Computed values

At the r²SCAN+rVV10 level, tetragonal C12H16AgBF4N4O2 (space group P-4) shows an average Bader volume of F of 15.5 Å^3.
At the r2SCAN level, orthorhombic V5Ru6Rh (space group Immm) shows an average Bader volume of V of 9.2 Å^3, an average Bader volume of Ru of 16.7 Å^3 and an average Bader volume of Rh of 15.5 Å^3.
At the r2SCAN level, Pt6ZnBi (space group P4/mmm) shows an average Bader volume of Pt of 17.2 Å^3, an average Bader volume of Zn of 9.9 Å^3 and an average Bader volume of Bi of 16.3 Å^3.
At the r2SCAN level, orthorhombic Ba2SrBi6Ta6O27 (space group Immm) shows an average Bader volume of Ba of 19.9 Å^3, an average Bader volume of Sr of 15.2 Å^3, an average Bader volume of Bi of 19.0 Å^3, an average Bader volume of Ta of 9.0 Å^3 and an average Bader volume of O of 13.0 Å^3.
At the r2SCAN level, Cs2Au2Hg (space group C2/c) shows an average Bader volume of Cs of 37.0 Å^3, an average Bader volume of Au of 35.3 Å^3 and an average Bader volume of Hg of 37.8 Å^3.
At the r2SCAN level, EuCo2Ga8 (space group Pbam) shows an average Bader volume of Eu of 18.7 Å^3, an average Bader volume of Co of 13.4 Å^3 and an average Bader volume of Ga of 16.2 Å^3.
According to r²SCAN+rVV10, C9H5ClN2OS (space group P-1) has an average Bader volume of C of 9.3 Å^3, an average Bader volume of H of 5.9 Å^3, an average Bader volume of O of 14.3 Å^3, an average Bader volume of N of 19.1 Å^3, an average Bader volume of S of 24.7 Å^3 and an average Bader volume of Cl of 29.6 Å^3.
According to r2SCAN, PdAg2Au (space group F-43m) has an average Bader volume of Pd of 16.5 Å^3, an average Bader volume of Ag of 15.8 Å^3 and an average Bader volume of Au of 18.9 Å^3.
At the r²SCAN+rVV10 level, monoclinic BaAs2S4 (space group Cc) shows an average Bader volume of Ba of 27.8 Å^3, an average Bader volume of As of 20.7 Å^3 and an average Bader volume of S of 29.5 Å^3.
At the r2SCAN level, orthorhombic Ca2Au3In4 (space group Pnma) shows an average Bader volume of Ca of 14.8 Å^3, an average Bader volume of Au of 30.2 Å^3 and an average Bader volume of In of 22.7 Å^3.
At the r²SCAN+U level, monoclinic Ba2Cu2RuO6 (space group Cm) shows an average Bader volume of Ba of 22.6 Å^3, an average Bader volume of Cu of 11.9 Å^3, an average Bader volume of Ru of 10.0 Å^3 and an average Bader volume of O of 12.8 Å^3.
At the r2SCAN level, tetragonal Ca2FeNi3P4 (space group P-4m2) shows an average Bader volume of Ca of 12.2 Å^3, an average Bader volume of Fe of 11.9 Å^3, an average Bader volume of Ni of 12.5 Å^3 and an average Bader volume of P of 18.0 Å^3.